Calculated properties

inward diffusion of O at the Ru(10-11) surface, the most weakly bound atom of an adsorbed layer of 4.5 O atoms/nm² (3 per cell), with the others left on the surface, from its most stable site on the surface to that up to 2.15 Å deep | BEEF-vdW on rescaled rev-vdW-DF2 geometries (remark: not checked against measurements) | zero-point-exclusive overall barrier height 2.95 eV
amorphous-phase SiO2, θ(F) = 4.1 nm⁻², etch step (*O)SiF3 + CF3(g) → *OCF3 + SiF3(g) (CF3• breaking the last Si-O back bond, from the O side; once the site has reacted with 1 HF), starting geometry around one Si atom: Si-F bonds of 1.56, 1.56 and 1.57 Å, Si-O bond of 1.60 Å, in a cell of 1.45 nm² | rev-vdW-DF2//r²SCAN+rVV10 (remark: r2SCAN+rVV10 missed its lab check on barriers; includes a rearrangement after desorption; one patch of a glass that a learned potential made; one site of one small amorphous model; semilocal DFT tends to lower or remove radicals' barriers; the surface is metastable, as it has a lower form) | overall barrier including desorption (largest rise from any state to a later one) 2.09 eV